| Formula | Case | Functional | Remark | Si(attacked)–O(leaving) distance [Å] | Si–O distance (attacked atom to the molecule's O) [Å] | Distance of the transferred hydrogen atom from the molecule's oxygen atom [Å] | r(leaving O···transferred H) [Å] |
|---|---|---|---|---|---|---|---|
| Si₂₇C₁₈O₄₅H₅₄ model of organosilicate glass (SiCOH) with a methyl-to-silicon ratio of 2:3 | reaction Si-O + CH3OH → Si-OCH3 + H-O of one molecule with one Si-O bond, at one 1.62 Å bond picked as typical, with the attacked Si bonded to 4 O, and the leaving O to 2 Si at an angle of 139° to the bond, in the product | r2SCAN+rVV10 | the glass is a bond-switching model | 3.59 | 1.63 | 1.72 | 0.98 |
| glassy SiO₂ | reaction Si-O + H2O → Si-OH + H-O of one molecule with one Si-O bond, at one 1.62 Å bond picked as typical, with the attacked Si bonded to 4 O, and the leaving O to 2 Si at an angle of 128° to the bond, in the product | r2SCAN+rVV10 | a learned potential made the glass | 2.68 | 1.62 | 2.34 | 0.97 |